Computed values

formula, space group, functional, result, experiment
LiBH4, Pnma, optB88-vdW, V/N 8.4 Å³/atom, -
HoRh, Pm-3m, MS2, ΔEf -0.84 eV/atom, "formation enthalpy = -174 kJ/mol (298 K, high temperature calorimetry)"